Simulation summary

The (11-20) surface of SnSi2 (P3m1) (4.1 Å film, hydrogen-capped) was studied in HSE06@PBE, where its E_vac − E_VBM equals 5.4 eV.
Within MACE-MPA-0+D3(BJ) (machine-learned potential), a (11-20)-oriented surface of trigonal ordered Sc0.5Ga0.5N (P3m1, No. 156) (8.5 Å film) is found to have a surface formation energy of 1.6 J/m^2.
Within DFT (PBE), tin-site aluminum in orthorhombic CFTS (Fmm2, No. 42) (1 in 4) (remark: doubtful: it includes the strain energy of another functional's geometry) is found to have a substitution energy of -1.8 eV.
Neutral interstitial silicon in orthorhombic ordered Ge0.25Si0.75 (Pmm2, No. 25) (under +1% of biaxial strain in the (100) plane ({110} on the underlying cubic axes), 32-atom cell, Si-rich) was studied in r2SCAN meta-GGA (remark: doubtful: it includes the strain energy of another functional's geometry), where its formation enthalpy equals 4.4 eV.
A (111)-oriented surface of palladium (4.5 Å film) was studied in RPBE (remark: doubtful: it includes the strain energy of another functional's geometry), where its surface formation energy equals 1.0 J/m^2. Experimentally, Pd (fcc, Fm-3m) has a mean surface energy of 2.1 J/m².
A (11-20)-oriented surface of trigonal Si2CGe (P3m1, No. 156) (5.1 Å film) was studied in DFT (PBEsol), where its density of states within about 0.2 eV of the Fermi energy equals 0.435 states/eV per atom.
Within DFT (PBEsol), the (001) surface of IrO2 (P42/mnm) (9.5 Å film) is found to have a density of states within about 0.2 eV of the Fermi energy of 0.662 states/eV per atom.
Within DFT-LDA, hafnium-site tin in hexagonal hafnium carbide (P6_3/mmc, No. 194) (1 in 16) is found to have a density of states within about 0.4 eV of the Fermi energy of 0.104 states/eV per atom.